Computed values

| crystal | symmetry | system | measured | theory | remark | result |
|---|---|---|---|---|---|---|
| CaPb2SnTe4 | No. 10 | - | - | PBEsol | - | formation energy per atom -0.66 eV atom⁻¹ |
| BaSrZn | No. 216 | - | - | r2SCAN | - | λ_ep 1.063; electron mean free path (EMFP) at 300 K 1.595 nm |
| Ga3Al2As4Sb | R3m | - | - | r2SCAN | doubtful: the gap is so narrow that the bands may be inverted | directional harmonic mean hole mass ⟨1/m_h*⟩⁻¹ 0.187 m_e |
| MgCd4O5 | I-4 | - | - | PET-OMAD-S+D3(BJ) (machine-learned potential) | - | polycrystalline shear modulus in the Voigt-Reuss-Hill approximation 18.96 GPa; VRH Young's modulus 53.84 GPa; elastic tensor component C11 130.6 GPa; elastic tensor component C12 97.53 GPa; elastic tensor component C13 105.7 GPa; elastic tensor component C33 125.4 GPa |
| AgHg2BSe4 | No. 82 | (001) in-plane biaxial strain of +1.6%, no out-of-plane cell relaxation | - | mBJ | - | calculated E_g^dir 0.539 eV |
| KSeBiS | Cm | - | - | PBE0 | doubtful: the cell is unstable against strain in DFT | polycrystalline shear modulus in the Voigt-Reuss-Hill approximation 6.47 GPa; VRH Young's modulus 16.42 GPa; ν (Hill average) 0.268; longitudinal wave speed c_L in a polycrystal 2.150 km s⁻¹; shear sound speed (polycrystalline) 1.210 km s⁻¹; θ_D from the mean sound velocity 124.1 K |
| Ba2SrRuS6 | R-3 | - | - | HSE06 | not the ground state; doubtful | average volume per atom 26.4 Å3/atom |
| CaNb2O6 | No. 12 | - | CaNb2O6 (fersmite, Pbcn): refractive index = 2.07 (at 589 nm, least principal value, natural mineral, about 6 wt% rare-earth oxides and 2 wt% TiO2) | PBEsol | - | frequency of the lowest Γ-point optical mode (negative values denote imaginary frequencies) 139.8 cm^-1; mean electronic dielectric constant ε_∞ 4.289; mean κ_lat (T = 300 K) 5.803 W/m-K; directionally averaged lattice thermal conductivity at 300 K without isotope scattering 5.815 W/m-K; n_∞ (orientational average) 2.071 |
| Si5C3 | No. 121 | - | - | MS-PBEl | - | calculated energy gap 0.38 eV |
| ordered PbSe0.6Te0.4 | No. 160 | - | - | MACE-MPA-0 (machine-learned potential) | without LO-TO splitting | top zone-centre optical mode 146 cm^-1 |
| NbS2 | No. 136 | under an applied pressure of 2.5 GPa | - | OFR2 | - | average volume per atom 19.6 Å3/atom |
| AlBP2 | P3m1 | - | - | PBE0-1/3 | - | calculated energy gap 2.36 eV |
| ZnCrF6 | No. 148 | uniaxial [0001] strain of -1.2% | - | HISS | - | calculated energy gap 4.50 eV |
| HgZn5S4Se2 | No. 156 | - | - | Stillinger-Weber (force field) | - | bulk modulus B_0 81 GPa |
| Sn5Si2C | No. 156 | - | - | PBEsol | - | elastic tensor component C33 128.7 GPa; elastic tensor component C44 24.00 GPa; ν (Hill average) 0.300; longitudinal wave speed c_L in a polycrystal 4.141 km s⁻¹; shear sound speed (polycrystalline) 2.212 km s⁻¹; θ_D from the mean sound velocity 248.9 K |
| BaSrB2O5 | No. 1 | - | - | PBEsol | - | average electron effective mass 0.51 m_e |